When CrFeSeTe in P3m1, no. 156 is calculated with MACE-MPA-0 (machine-learned potential), the E_form is 0.0 eV atom⁻¹.